Calculated properties

- Ga2Al5Sb7 (I-4m2), neutral Sb vacancy (site 1 of 4), 28-atom cell: SG4 calculated gap between the highest occupied and lowest unoccupied levels 0.000 eV
- cubic Cl6FeFr2Na (Fm-3m, No. 225), Ti atom occupying a Fe lattice site (TiFe), 1-in-4 replacement: SCAN0 calculated gap between the highest occupied and lowest unoccupied levels 1.455 eV, total spin magnetic moment of the cell 14 μ_B, largest local spin magnetic moment μ_spin 4.034 μ_B
- rhombohedral ordered Hg0.4Zn0.6Se0.8Te0.2 (R3m, No. 160), neutral Zn-on-Te antisite (ZnTe), supercell size: 40 atoms: OFR2 calculated gap between the highest occupied and lowest unoccupied levels 0.000 eV
- monoclinic As5Ga2In5P2 (Cm, No. 8), Pb atom occupying an In lattice site (PbIn) (site 1 of 5), 1-in-20 replacement: DFT-PBEsol calculated gap between the highest occupied and lowest unoccupied levels 0.000 eV
- tetragonal BaFeLa2S5 (I4/mcm, No. 140): HSEsol calculated gap between the highest occupied and lowest unoccupied levels 1.328 eV, largest local spin magnetic moment μ_spin 3.407 μ_B
- hexagonal ordered MoSSe0.5Te0.5 (P-6m2, No. 187), neutral Te-on-S antisite (TeS) (site 1 of 2), supercell size: 36 atoms: rVV10 (remark: doubtful: the smearing may have much effect on the result) calculated gap between the highest occupied and lowest unoccupied levels 0.050 eV
- monoclinic S2Si (P2_1/c, No. 14), Pt atom occupying a Si lattice site (PtSi), 1-in-12 replacement: B1WC calculated gap between the highest occupied and lowest unoccupied levels 1.767 eV
- Y2OS2 (P21/c), P substituting for S (5-fold site), 1 in 16: DD-r²SCANH calculated gap between the highest occupied and lowest unoccupied levels 2.073 eV, total spin magnetic moment of the cell 1 μ_B, largest local spin magnetic moment μ_spin 0.314 μ_B
- triclinic CuO6Ta2 (P-1, No. 2), Hf atom occupying a Ta lattice site (HfTa), 1-in-8 replacement: HISS (remark: not the ground state) calculated gap between the highest occupied and lowest unoccupied levels 2.806 eV, total spin magnetic moment of the cell 3 μ_B, largest local spin magnetic moment μ_spin 0.805 μ_B
- Ag2HgGeS2Se2 (C2): optB86b-vdW calculated gap between the highest occupied and lowest unoccupied levels 0.094 eV
- rhombohedral Ge12SiSn (R3m, No. 160): DFT-PBEsol (remark: doubtful: it relaxed to a cell whose proportions differ from the given one's by over 8%) calculated gap between the highest occupied and lowest unoccupied levels 0.000 eV
- Ga2Ti2O7 (P21/c), Zn substituting for Ga, 1 in 8: RS-DDH calculated gap between the highest occupied and lowest unoccupied levels 3.015 eV, total spin magnetic moment of the cell 1 μ_B, largest local spin magnetic moment μ_spin 0.750 μ_B
- 2H-BaNiO3 (P63/mmc), Ir substituting for Ni, 1 in 6: optB88-vdW calculated gap between the highest occupied and lowest unoccupied levels 0.132 eV
- tetragonal CaMg6O8V (P4/mmm, No. 123), neutral O vacancy (Vac_O) (next to 5 Mg and 1 V), supercell size: 32 atoms: SCAN0 calculated gap between the highest occupied and lowest unoccupied levels 4.062 eV, total spin magnetic moment of the cell 5.999 μ_B, largest local spin magnetic moment μ_spin 2.640 μ_B
- Ga8TeSe3S4 (Pm), neutral Ga-on-Se antisite (site 2 of 3), 32-atom cell: rVV10 calculated gap between the highest occupied and lowest unoccupied levels 0.000 eV
- orthorhombic AuBiRb2 (Cmcm, No. 63), Mn atom occupying an Au lattice site (MnAu), 1-in-8 replacement: PBE0 calculated gap between the highest occupied and lowest unoccupied levels 0.907 eV, total spin magnetic moment of the cell 4 μ_B, largest local spin magnetic moment μ_spin 4.506 μ_B